MgSeO$_{4}$ (Pnma, no. 62), Cu incorporated on the Mg sublattice by hybrid DFT (HSE06) → transition level above valence band (-2/-3) 5.49 eV, transition level below conduction band (-2/-3) 0.14 eV
AlTaO4 (I41md), F on O's site, site 8b at 0 0.2 0.25 by r2SCAN with HSE06 band edges (remark: further charges may be stable) → transition level above valence band (+1/0) 3.52 eV, transition level below conduction band (+1/0) 0.75 eV
monoclinic HfO2 (P21/c), Ca on Hf's site next to Si on Hf's site by PBE0 (remark: some electrons of Ca_Hf–Si_Hf(-3) may be the host's own) → transition level above valence band (-2/-3) 5.61 eV
CuYTeS (P2$_{1}$/c, no. 14), Mg incorporated on the Cu sublattice by r2SCAN with HSE06 band edges → transition level above valence band (+1/0) 1.12 eV, transition level below conduction band (+1/0) 0.01 eV
Mg$_{2}$BO$_{3}$F (Pnma, no. 62), missing Mg atom, on the 4c site with fractional coordinates (0.13, 0.25, 0.57) by hybrid DFT (HSE06) (remark: further charges may be stable) → transition level above valence band (-1/-2) 1.69 eV, transition level below conduction band (-1/-2) 4.85 eV
GaCuTeS (Cc, no. 9), N incorporated on the S sublattice by DD-RSH-CAM → transition level above valence band (0/-1) 0.59 eV, transition level below conduction band (0/-1) 1.41 eV
rhombohedral Al$_{4}$C$_{3}$ (R$\bar{3}$m, no. 166), H in an interstitial position by hybrid DFT (HSE06) → transition level above valence band (+1/-1) 1.42 eV, transition level below conduction band (+1/-1) 0.74 eV
Os$_{2}$Mg$_{4}$LiH$_{13}$ (P6$_{3}$/mmc, no. 194), Os-on-Mg antisite, Wyck. 4e, frac. coords [0, 0, 0.15] by r2SCAN with HSE06 band edges (remark: further charges may be stable) → transition level above valence band (+4/+3) 1.06 eV, transition level below conduction band (+4/+3) 3.53 eV, transition level above valence band (+3/+2) 1.57 eV, transition level below conduction band (+3/+2) 3.02 eV, transition level above valence band (+2/+1) 1.72 eV, transition level below conduction band (+2/+1) 2.87 eV